Compound  Space group  Theory  Remark  Formation energy per atom [eV atom⁻¹]
PtCuAl  Ama2  HSE06 hybrid DFT  -  -0.69
Ti2Au2CuZnAl2  No. 115  HSE06 hybrid DFT  -  -0.32
Ag5Pd  No. 155  GGA-PBEsol  -  -0.03
LaSc2In3Te6  Cm  GGA-PBEsol  -  -0.86
CuV2Te4  No. 12  GGA-PBEsol  -  -0.23
BaAu2PbTe4  No. 23  HSE06 hybrid DFT  -  -0.58
MgCd2ZnTe4  No. 160  SevenNet-0 (machine-learned potential)  -  -0.58
InGaAl2Sb2As2  No. 8  r2SCAN meta-GGA  -  -0.35
beta-NbH  -  r2SCAN+rVV10  -  -0.28
Sr3Ca2Bi2O2  No. 115  MACE-MPA-0 (machine-learned potential)  -  -1.77
AgIF6  No. 225  DFT-LDA  -  -1.42
In3Al2AsN2P2  No. 8  optB86b-vdW  doubtful: it includes the strain energy of another functional's geometry  -0.30